Computed values

compound & case & theory & minimum Ag-Cu distance [Å] & Ag solute Bader net charge [e] & grain boundary expansion relative to the clean boundary, measured along the boundary normal [Å] \\
\hline
silver at the Σ13 (431) symmetric tilt boundary about the [-111] axis in fcc copper & substituting for Cu, 1.02 solute atoms per nm² & r2SCAN & 2.59 & -0.07 & 0.05 \\